- PbCo₅ [Cmmm]: PBEsol net spin moment 1.1 μB per atom
- CoZnMg₂F₈ [P1̄], [100], [001] shear strain component = +3.38%: r²SCAN net spin moment 0.2 μB per atom
- Ni₆PdIr₂Mn₃ [Pmm2]: PBEsol net spin moment 1.0 μB per atom
- PdCo₃Fe [Imm2]: HISS net spin moment 1.9 μB per atom